Formula & Symmetry & System & Theory & Remark & Highest optical phonon frequency at Γ [cm^-1] \\
\hline
Ti$_2$AgPdGa$_2$ & P-6m2 & at 12 GPa & DFT (PBEsol) & without LO-TO splitting & 315 \\
K$_3$Tl$_2$InO$_6$ & C2/m & - & DFT (PBEsol) & without LO-TO splitting & 440 \\